formula  space group  theory  remark  result
monoclinic Pb$_{5}$Si$_{4}$C$_{3}$  No. 6  PET-OMat-S (machine-learned potential)  without LO-TO splitting  highest Γ-point phonon frequency 1382 cm⁻¹
Ag2B2S2TeSe  C2  rev-vdW-DF2  -  electron effective mass 0.36 mₑ